crystal, space group, case, method, result
HfTi2NbN4, P2/m, at 8 GPa, DFT (PBEsol), calculated bandgap 0.00 eV
CaMn3O7, R-3, -, PBE+U, enthalpy of formation -2.16 eV atom⁻¹